With r2SCAN+D3(BJ), we obtain for hexagonal Ni3GeSe2 (P63/mmc, hexagonal) (in the unit cell of Ni3GeTe2) an average distance from each atom to its closest neighbor of 2.359 Å and an average distance from the Se site to its 4 nearest neighbors of 2.435 Å.
Calculations on tetragonal Cr2NiAu (P4/mmm, tetragonal) (+2.4% uniaxial deformation along [110], cell otherwise fixed) with DFT (PBEsol) yield an average distance from each atom to its closest neighbor of 2.558 Å, a shortest bond length from Cr to its first coordination sphere of 2.558 Å and a distance from Cr to its farthest first-shell neighbor of 2.679 Å.